First-principles data

compound  space group  case  method  surface energy per unit area [J m-2]
(100)-oriented Sc4CS3 surface  I4/mmm  7.6 Å film  r2SCAN  0.7
(11-20)-oriented CsMgTlCl6 surface  P312  13.3 Å film  PET-MAD-S 1.6+D3(BJ) (machine-learned potential)  0.2
Ta5Rh  P4/mmm  (110) surface, 4.6 Å film  PET-OMAD-S (machine-learned potential)  2.5
(100)-oriented Rb2MgCl2I2 surface  I4/mmm  10.2 Å film  PBEsol  0.2